{"compound": "the aqueous cleavage of the Si-Si bond of SiH(OH)-Si on an edge of a ten-atom cage cut from silicon and capped with H, as on a (100) face (a cluster model of silicon) by HF2⁻ with NH4⁺", "system": "3 further explicit waters, etchant at 1 mol/L, its parts already together, associative path", "method": "PBE0-D3(BJ)/SMD//B3LYP-D4", "remark": "this method missed its lab check; the change with temperature is unreliable", "log10 of the reaction rate per bond in 1/s from the Eyring equation at 80 °C with the preassociated etchant complex at 1 M": 1.4}